Simulation summary

When the etch step (*O)2(*S)SiF + HCl(g) → (*O)2SiClF + *SH (HCl breaking the Si-S back bond; S in place of one of the site's O neighbours) on α-cristobalite SiO2(101) slab terminated by 4.9 single Si–OH groups per nm² of surface (A_cell = 1.63 nm²) is calculated with r2SCAN+rVV10 (remark: charges from the smooth valence density), the AIM atomic charge of the reacting Si at the TS geometry is 3.12 e, the AIM atomic charge of the reacting S at the TS geometry is -0.84 e, the AIM atomic charge of the reacting Cl at the TS geometry is -0.72 e and the AIM atomic charge of the reacting H at the TS geometry is 0.18 e.